Crystal & Symmetry & Theory & Remark & Result \\
\hline
CuSi$_{3}$Y & P2/m & r²SCAN & - & minimum Cu–Si interatomic distance 2.30 Å; shortest Si–Si distance 2.33 Å; minimum Y–Si interatomic distance 2.97 Å \\
LiSSeY & R3m & r²SCAN shifted to the HSE06 gap & - & refractive index in the long-wavelength limit 2.38; high-frequency dielectric constant 5.65; n(589 nm) 2.51; zero-frequency electronic birefringence Δn(0) 0.092; birefringence at 589 nm 0.120; V-number 13 \\
Cu$_{2}$FeGeS$_{4}$ & I$\bar{4}$ & r²SCAN & - & average atomic basin volume of copper from Bader analysis 13.6 Å³; average atomic basin volume of iron from Bader analysis 12.9 Å³; average atomic basin volume of germanium from Bader analysis 13.5 Å³; average atomic basin volume of sulfur from Bader analysis 23.5 Å³ \\
Ca$_{4}$IrSn$_{8}$ & Pmm2 & r²SCAN & - & ω$_{p}$ 3.52 eV; RMS Fermi velocity 5.10 ×10⁵ m/s; figure of merit ρ$_{0λ}$ 22.1 ×10⁻¹⁶ Ω m²; lowest Drude plasma frequency 2.04 eV; plasma frequency along the direction where it is highest 4.40 eV; ρ × λ (best axis) 14.4 ×10⁻¹⁶ Ω m² \\
Cl$_{6}$CoCsMn & C2 & r²SCAN+U+rVV10 & - & energy separation to the next valence band of the same spin 0.27 eV \\
Cu2Au4GaSb & R-3m & r²SCAN & - & Re(ε) at 633 nm -16; imaginary part of the dielectric constant at a wavelength of 633 nm 19 \\
ordered Hf$_{0.5}$Ti$_{0.5}$Fe$_{2}$ & P$\bar{3}$m1 & r²SCAN & - & number of 5d electrons per hafnium atom in filled states 3.2; centre of gravity of the occupied Hf 5d states with respect to the Fermi energy -2.51 eV; number of 3d electrons per titanium atom in filled states 2.9; centre of gravity of the occupied Ti 3d states with respect to the Fermi energy -1.98 eV; number of 3d electrons per iron atom in filled states 6.8; centre of gravity of the occupied Fe 3d states with respect to the Fermi energy -2.62 eV \\
InLaSn$_{2}$ & P4/mmm & r²SCAN & metallic, and in good metals electrons carry most of the heat & Pugh's ductility index (B/G) 1.98; P-wave velocity V$_{P}$ 3.62 km/s; transverse speed of sound 1.99 km/s; mean sound speed 2.22 km/s; Θ$_{D}$ 219 K; lower limit of lattice thermal conductivity 0.46 W/m·K \\
Cl$_{6}$CrH$_{8}$N$_{2}$ & Fm$\bar{3}$m & r²SCAN+U+rVV10 & - & Cr magnetic moment 2.07 μ_B; Cl magnetic moment -0.04 μ_B \\
IrPdSc$_{2}$ & P4/mmm & r²SCAN & - & volume 17.1 Å³ per atom \\
InS & Pnnm & r²SCAN & - & electron density-of-states effective mass 0.69 m_e; effective density of states for electrons at room temperature 1.4e+19 per cm³; energy separation between the two lowest conduction bands 0.48 eV; hole mass 0.62 m_e; hole density-of-states effective mass 1.1 m_e; valence band effective density of states N$_{v}$ at room temperature 2.7e+19 per cm³ \\
ErMnNi$_{4}$ & F$\bar{4}$3m & r²SCAN & - & magnetic moment at the erbium sites with 4f moments omitted -0.07 μ_B; magnetic moment at the manganese sites with 4f moments omitted 4.11 μ_B; magnetic moment at the nickel sites with 4f moments omitted 0.45 μ_B \\
SrHfS$_{3}$ (strontium hafnium sulfide) & R$\bar{3}$ & r²SCAN+rVV10 & - & number of 5d electrons per hafnium atom in filled states 2.5; number of 3p electrons per sulfur atom in filled states 5.0; occupied S 3p band center relative to the valence band maximum -1.78 eV \\
AcCdCl$_{6}$K & P$\bar{3}$1c & r²SCAN+rVV10 & - & principal component of the electric field gradient at the potassium site 0.28 ×10²¹ V/m²; EFG asymmetry parameter η at the K site 0.00; magnitude of the K quadrupole coupling constant 0.409 MHz; highest K NQR frequency 0.204 MHz; principal component of the electric field gradient at the cadmium site -0.172 ×10²¹ V/m²; EFG asymmetry parameter η at the Cd site 0.00 \\
Ag$_{4}$GaLa$_{5}$ & P4/mmm & r²SCAN & - & bulk modulus K 54 GPa \\
CsO$_{18}$P$_{5}$Ta$_{2}$ & P$\bar{1}$ & r²SCAN & - & energy above the convex hull 0.0 meV/atom; cohesive energy E$_{c}$ 5.84 eV per atom; ρ 3.85 g/cm³; SOC-corrected formation energy -2.584 eV per atom \\